First-principles data

## FeOBr (P2_1/c, monoclinic)
r²SCAN+U+rVV10 results
highest magnetic moment on any atom: 3.70 Bohr magnetons
magnetisation μ_0M: 0.00 T
lowest energy among non-FM spin configurations, referenced to FM: -168 meV per magnetic atom

## CrGaO3 (P2_1/m, monoclinic)
r²SCAN+U results
highest magnetic moment on any atom: 2.38 Bohr magnetons
magnetisation μ_0M: 0.00 T
lowest energy among non-FM spin configurations, referenced to FM: -3 meV per magnetic atom